{"compound": "a-InGaZnO (In:Ga:Zn = 5:1:3)", "system": "In atom (bonded to 6 O at 2.11 to 2.34 Å), defect-free, melt-quenched sample 5", "method": "r2SCAN with semicore states", "remark": "such values missed their lab check, which had only other elements; a learned potential made the glass", "¹¹⁵In quadrupole coupling C_Q (eQV_zz/h) [MHz]": -128}
{"compound": "the reaction cyclo[CH(O)CH2CH2CHCHCH2CH2CH]* + O* → cyclo[CCH(O)CH2CH2CHCHCH2CH2]* + OH* on Rh(100)", "method": "optB88-vdW//rev-vdW-DF2", "remark": "the same calculation in rev-vdW-DF2 missed its lab check", "reaction barrier referenced to the separately adsorbed reactants [eV]": 0.83}
{"compound": "bare rutile TiO2(110)", "system": "ordered monolayer of the carboxylic acid C19H38O2 (R-COOH → RCOO* + H*, R = octadecyl, H* on a surface anion)", "method": "rev-vdW-DF2", "remark": "not checked against measurements; sensitive to the slab's thickness; a small difference, which magnifies errors; at one density or more, not every molecule is bonded to the surface; at one density or more, protons moved, so the layer isn't quite the equation's product", "ΔE per added molecule (3.49 → 5.23 molecules/nm², ΔE < 0 favorable) [eV]": -2.4}
{"compound": "gas-phase dissociative ionization e⁻ + Se(OH)(OtBu) → Se(OtBu)⁺ + OH + 2 e⁻", "method": "CCSD(T)//ωB97X-D3(BJ)", "remark": "not checked against measurements", "thermodynamic threshold energy at 0 K [eV]": 11.14}
{"compound": "exchange reaction ReF₆(g) + SiH₂Cl₂(g) → ReClF₅(g) + SiH₂ClF(g)", "method": "r2SCAN-D4//ωB97X-D3(BJ)", "remark": "not checked against measurements; strong spin-orbit coupling is left out", "H(TS) − H(separated reactants) at 298 K on the doublet (S = 1/2) surface [kJ mol⁻¹]": 100.3}
{"compound": "amorphous SiO2 with 4.1 OH per nm²", "system": "reaction O-H* + O-PCl2* → (O)2PCl* + HCl (later ligand exchange; following O-H* + PCl3 → O-PCl2* + HCl; the grafted P is bonded to one O of the surface), 1.45 nm² cell", "method": "HSE06-D3(BJ)//r2SCAN+rVV10", "remark": "r2SCAN+rVV10 missed its lab check on barriers; one patch of a glass that a learned potential made", "barrier height [eV]": 1.35, "reverse activation energy from the adsorbed products [eV]": 1.34}
{"compound": "pristine α-Al₂O₃(1-102)", "system": "surface Al atom (bonded to 5 O, and to Cl of the adsorbate; 0.2 Å below the adsorbate-free surface's top heavy atom; one of 2 alike) beside intact adsorbed HfCl4, θ = 0.82 nm⁻²", "method": "HSE06 ΔSCF on r2SCAN+rVV10 geometries", "remark": "its lab check passed, but had no case like this", "Al 2p3/2 relative binding energy (substrate line set to zero) [eV]": 0.10}
{"compound": "AlSb", "space_group": "F-43m", "system": "interstitial B", "method": "r2SCAN+rVV10 with HSE06 band edges", "remark": "a charge may not be stable; a lower state may be missing; spin-orbit coupling matters here, and is left out", "trap level Et − Ev (-/2-) [eV]": 1.62, "trap depth Ec − Et (-/2-) [eV]": 0.13}
{"compound": "clean silicon (001) surface with the 2×1 reconstruction", "system": "reaction H2O(g) → OH* + H* (dissociative adsorption) at facing atoms of two dimer rows (bare Si and bare Si), in-plane supercell area of 2.36 nm²", "method": "HSE06-D3(BJ)//r2SCAN+rVV10", "remark": "its k-points omit Γ, so the gap may be too wide", "calculated band gap of the thin slab before the reaction step (surface states included) [eV]": 0.94, "vacuum-aligned highest occupied eigenvalue of the initial slab [eV]": -5.49, "vacuum-aligned lowest empty level of the slab before the surface reaction [eV]": -4.55, "calculated electronic gap of the thin slab model with its surface states in the TS structure [eV]": 0.65}
{"compound": "P42/nmc tetragonal HfO₂, Lu on 6.25% of cation sites, compensating O vacancies on 1.56% of O sites", "system": "epitaxially strained to the (111) plane of the polar phase at -2% biaxial strain, in its own lowest-energy orientation, single Hf₃₀Lu₂O₆₃ SQS", "method": "r2SCAN+rVV10", "remark": "not checked against measurements; the tetragonal cell is distorted, and is tetragonal only on average", "mean electronic dielectric constant": 4.65}
{"compound": "a-InGaZnO (In:Ga:Zn = 1:4:1)", "system": "In atom (bonded to 5 O; to 6 O without the defect; 2.52 Å from the defect) at an O vacancy holding one H (charge -1; as H on metal; the missing O was bonded to 1 In and 3 Ga; nearest metals Ga at 1.8 Å, Ga at 2.0 Å, In at 2.5 Å, Ga at 2.5 Å and Ga at 3.1 Å)", "method": "DFT (r2SCAN)", "remark": "not checked against measurements; a learned potential made the glass; metals trap two of the electrons, and in HSE06 such forms are almost never as stable as charge +1; without the cell's charged background, about 0.2 eV higher per unit of positive charge; with the core hole its sign may differ", "initial-state ΔBE(In 1s) vs. the In mean in the defect-free film [eV]": 0.22, "initial-state chemical shift of the In 1s XPS binding energy from the same atom's defect-free value [eV]": 0.17}
{"compound": "aminated monoclinic HfO2(001), with 3.8 bridging NH2 and 3.8 bridging OH per nm², then modified (added HF: 5.7 per nm²)", "system": "recoil ejection of F from the surface, kick along the outward normal to the F atom, which has 1 F-Hf bond to the surface and lies 2.32 Å below the highest atom, 1.06 nm² cell at 0 K, one trajectory after a recoil of 8.616 eV", "method": "r2SCAN molecular dynamics", "remark": "the fragment may still share charge with the slab where its flight was stopped", "increase in potential energy at t = 5.87 fs [eV]": 0.92, "increase in potential energy at t = 12.2 fs [eV]": 2.02, "increase in potential energy at t = 17.88 fs [eV]": 2.54, "increase in potential energy at t = 25.07 fs [eV]": 2.93, "increase in potential energy at t = 31.29 fs [eV]": 3.27, "increase in potential energy at t = 39.08 fs [eV]": 3.80}